Q: What does HSE give for ordered MgAl₀.₇₅Ga₀.₂₅AsO (space group P1)?
A: The formation energy is -1.5 eV/atom.

Q: What does r²SCAN give for Mg₂ZnC₃N₆ (space group C2/m) (pressurized to 16 GPa)?
A: The maximum distance from N to its first-shell neighbors is 1.213 Å and the relative change in volume ΔV/V0 is -13.40 %.

Q: What does r²SCAN give for CaSe (calcium selenide) (space group P6₃/mmc)?
A: The atomic volume is 32 Å^3/atom.

Q: What does GGA-PBEsol give for CsBrCl₂ (cesium dichlorobromide) (space group R3̄m)?
A: The incompressibility is 12 GPa.

Task: estimate the r²SCAN result for the V-Pt compound VPt₅ (space group Cmmm) (cell parameters taken from TiPt₅).
Answer: average nearest-neighbor distance 2.718 Å and ⟨d⟩ from the V site to its 12 NNs 2.749 Å

Task: estimate the PBEsol+U result for Y₂SiMoO₈ (space group I4̄) (cell parameters taken from Y₂GeMoO₈).
Answer: calculated direct gap Eg,dir 2.433 eV

Q: What does MACE-MPA-0 (machine-learned potential) give for GeNi₃Si₂ (space group P4mm)?
A: The elastic stiffness c44 is 7.77 GPa and the polycrystalline Poisson's ratio ν (Hill average) is 0.419.

Q: What does AM05 give for Al3PSb2 (space group I-4m2) (at 1.5 GPa)?
A: The calculated E_gap is 0.8 eV.

Task: estimate the GGA-PBEsol result for the La-Pt-Cu compound LaPt₃Cu₂ (space group P6/mmm) (remark: doubtful).
Answer: ρ(300 K) 22 uOhm cm

Task: estimate the GGA-PBEsol result for ordered Sc₀.₂₅Ga₀.₅Al₀.₂₅N (space group P3m1) (-4.5% biaxial strain in (0001), no Poisson relaxation).
Answer: E(ε) − E(0) 71.95 meV/atom and average of the two in-plane principal stresses (tension taken as positive) -23.20 GPa

Q: What does GGA-PBEsol give for cubic zinc sulfide (shear strain of +1.5% between the [110] and [001] directions)?
A: The E(ε) − E(0) is 0.663 meV/atom and the σ_shear is 0.734 GPa.

Q: What does r²SCAN-L give for Rh3Zn2Sb (space group P-3m1)?
A: The density of electronic states g(E) within roughly 0.2 eV on either side of the Fermi level is 0.561 states/eV per atom.